Calculated properties

anation of [CoF4(H2O)2]⁻ by F⁻ to [CoF5(H2O)]²⁻ in aqueous media (leaving group H2O) | ωB97M-V/SMD//B3LYP-D4 with 12 explicit outer waters plus a DLPNO-CCSD(T) correction found without them (remark: the same calculation in ωB97M-V/SMD missed its lab check; the method's mean absolute error on like measurements is 2.3 log units; a species may have a lower form) | log10 of the binding constant at 25 °C: -1.2
gas-phase reaction CrCl3 → CrCl2 + Cl | ωB97M-V//PBE0-D3(BJ) | bond dissociation enthalpy at 298 K: 275.2 kJ/mol | Gibbs energy of reaction at 298 K and 1 bar: 236 kJ/mol | Gibbs energy of reaction at 500 K and 1 bar: 209 kJ/mol | Gibbs energy of reaction at 700 K and 1 bar: 181 kJ/mol
rock-salt MgO, Pt interstitial defect | DFT (r2SCAN) | distance from the Pt atom to its nearest neighbour, O (charge +2): 1.94 Å | distance from the Pt atom to its nearest neighbour, O (charge +1): 1.97 Å | distance from the Pt atom to its nearest neighbour, O (charge 0): 1.96 Å
aqueous oxidation of the Si-Si bond of Si(OH)3-SiH3 (a cluster model of silicon) by H2O2 with H3O⁺, 3 more explicit waters, c(etchant) = 1 mol/L, etchant preassembled, oxidation in multiple steps | LC-ωPBE-D3(BJ)/SMD//B3LYP-D4 (remark: this method missed its lab check; the change with temperature is unreliable) | log10 of the Eyring rate per bond in s⁻¹ (80 °C, 1 mol/L of preassociated etchant): -4.6
oxygen vacancy in amorphous In–Zn–O (In:Zn = 2:1), 168-atom model no. 8 | HISS + transition-state theory with r2SCAN prefactors (remark: a learned potential made the glass; not checked against measurements; the highest saddle's energy is only estimated; corrected for the glass's own relaxation) | log10 of the defect's diffusivity in cm²/s (charge +2, at 100 °C): -19.6 | log10 of the defect's diffusivity in cm²/s (charge +2, at 200 °C): -15.5 | log10 of the defect's diffusivity in cm²/s (charge +2, at 300 °C): -13.0 | log10 of the defect's diffusivity in cm²/s (charge +2, at 400 °C): -11.2
amorphous In2O3, O atom (bonded to 4 In; 3.24 Å from the defect) at an O vacancy holding one H (charge +1; as H on metal; the missing O was bonded to 3 In; nearest metals In at 1.9 Å, In at 2.0 Å, In at 2.9 Å, In at 3.6 Å and In at 3.7 Å) | HSE06 on r2SCAN geometries (remark: such values missed their lab check; a learned potential made the glass; the sign means little, as η is near 1) | quadrupole coupling C_Q of ¹⁷O: 1.33 MHz
gaseous Mo(allyl)⁻, quintet, anion of: (allyl)molybdenum | ωB97X-D3(BJ) (remark: a ground state's spin is unsure) | zero-point energy: 1.832 eV
H-passivated Si(110) (one H per top Si atom) in which 9.6 H/nm² have been swapped for Cl, removal of one surface atom as SiCl(g), simulation cell with a 1.25 nm² cross-section parallel to the surface | HSE06//r2SCAN+rVV10 (remark: not checked against measurements; an upper bound) | removal energy (at the easiest site found, with any ligands taken from the surface): 4.54 eV
free-standing h-BN monolayer with an Se adatom | hybrid DFT (HSE06) (remark: such values missed their lab check) | transition level above valence band (+1/0): -0.08 eV | transition level relative to the vacuum level (+1/0): -6.65 eV | transition level above valence band (0/-1): 3.73 eV | transition level relative to the vacuum level (0/-1): -2.84 eV
densified a-SiO2, one NH3 molecule, at rest in the lowest-energy site of one cell, centered 2.37 Å from the nearest atom of the pristine glass, shortest contact N–Si 2.05 Å | r2SCAN+rVV10 (remark: the glass is a bond-switching model) | Bader charge of the molecule: 0.05 e | longest bond length in the molecule: 1.023 Å | largest displacement of an atom of the glass: 0.34 Å | strain energy of the glass: 1.10 eV
Ge(100)-(2×1):H with one H bonded to each Ge of every dimer, loss peak (mostly the Ge-H stretch of GeH bonded to three Ge) in the infrared difference spectrum (after less before, reacting groups only, field normal to the surface, 20 cm-1 line width) of the step Ge-H* + MoO2Cl2 → Ge-MoO2Cl* + HCl, cell covering 1.3 square nanometres | r2SCAN+rVV10 (remark: the product may have lower forms) | harmonic wavenumber: 2061 cm-1
Cu4Al in P213 | rev-vdW-DF2 | harmonic enthalpy of formation at 298 K: -0.114 eV/atom